Calculated properties

H/Ge(111) at a coverage of one H on every top-layer Ge atom, etch step (*Ge)GeH2Cl + HF(g) + H2O(g) → *GeH + GeH2ClF(g) + H2O(g) (HF breaking the last Ge-Ge back bond, with H2O as the proton's relay), 1.25 nm² surface cell by r²SCAN+rVV10 (remark: not checked against measurements) → co-adsorption energy of both molecules before reaction (negative if bound) -0.83 eV, reaction energy (from the separated reactants to the separated products) 0.09 eV, reaction energy (from the separated reactants to the adsorbed products, before desorption) -0.44 eV, desorption energy of both gaseous products 0.53 eV